Simulation summary

FeCo3 (Pmmm) (uniaxial strain ε = -1% along [010]) was studied in GGA-PBEsol, where its mean density of states in a window of roughly ±0.2 eV centred on E_F equals 1.009 states/eV per atom, its average band velocity magnitude at E_F equals 3.018 10⁵ m/s, its spin polarization ratio near the Fermi energy equals -54.75 %, its largest local spin magnetic moment μ_spin equals 2.439 μ_B, its E(ε) − E(0) equals 0.488 meV/atom and its axial stress under uniaxial loading (tensile positive) equals -1.404 GPa. L12 NbCo3 (Pm-3m) was studied in GGA-PBEsol, where its mean density of states in a window of roughly ±0.2 eV centred on E_F equals 0.989 states/eV per atom and its average band velocity magnitude at E_F equals 2.668 10⁵ m/s. Within GGA-PBE, BaAg4La (F-43m) is found to have a mean density of states in a window of roughly ±0.2 eV centred on E_F of 0.857 states/eV per atom. Hf2NbTi2C5 (Imm2) (+1% (001) biaxial strain) was studied in GGA-PBEsol, where its mean density of states in a window of roughly ±0.2 eV centred on E_F equals 0.225 states/eV per atom, its E(ε) − E(0) equals 4.020 meV/atom and its mean biaxial stress (tension positive) equals 5.807 GPa. Within PET-OMat-S (machine-learned potential), MnFe2Co (Pmmm) is found to have a volume of 11.2 A^3/atom. ZrNbSi2 (Pmmm) was studied in DFT-LDA, where its volume equals 16.2 A^3/atom. Within GGA-PBEsol, zinc selenide (ZnSe) (P4_2/mnm) (remark: doubtful) is found to have a polycrystalline shear wave velocity of 1.920 km/s. Experiment gives ZnSe (F-43m) a transverse speed of sound of 2.46 km/s. Mg3ZnO4 (Cmmm) was studied in GW (G0W0@PBE), where its theoretical bandgap energy equals 5.30 eV. Sn3Sb4 (P6_3/m) was studied in GGA-PBE, where its volumetric mass density equals 5.000 g/cc, its nearest-neighbor distance averaged over all atoms equals 2.913 Å, its cell length a equals 11.79 Å, its lattice constant c equals 4.650 Å and its mean bond length between the Sb site and its 3 nearest neighbours equals 2.930 Å. ordered Sc0.5In0.5N (R-3m) (uniaxial strain ε = -1.5% along [0001]) was studied in r²SCAN, where its min. optical phonon freq. at Γ (imag. as negative) equals 144.1 1/cm. CoPtNi (P3m1) was studied in GGA-PBE, where its net magnetic moment μ equals 0.92 Bohr magnetons per atom. Mg7PbSe6Te2 (Amm2) (uniaxial strain ε = -2.4% along [001]) was studied in GGA-PBEsol (remark: doubtful), where its average electron effective mass equals 0.52 m_e. Within SCAN, ordered MoS0.5Se1.5 (P-6m2) ((0001) in-plane biaxial strain of -1.5%, no out-of-plane cell relaxation) is found to have an average electron effective mass of 0.58 m_e. Within MACE-MPA-0 (machine-learned potential), Ga6O (R-3m) is found to have a B_0 of 41 GPa. 1T-tantalum disulfide was studied in vdW-DF-C09, where its mean density of states in a window of roughly ±0.2 eV centred on E_F equals 0.480 states/eV per atom and its average band velocity magnitude at E_F equals 5.461 10⁵ m/s. AuInAsCl (P3m1) was studied in PBE+D3(BJ), where its E_f equals -0.12 eV per atom.